Simulation summary

When an O atom (bonded to 1 In, 1 Ga and 1 Zn; to 1 In, 1 Ga and 2 Zn without the defect; 2.64 Å from the defect) at an O vacancy (charge +2; the missing O was bonded to 2 Ga and 1 Zn; nearest metals Ga at 2.1 Å, Zn at 2.2 Å, Ga at 2.6 Å, Zn at 3.0 Å and In at 3.2 Å) in InGaZnO4 in the amorphous state is calculated with DFT (r2SCAN) (remark: such values missed their lab check; a learned potential made the glass), the electric quadrupole coupling constant C_Q of the O-17 nucleus is 3.41 MHz and the quadrupole asymmetry parameter η is 0.77.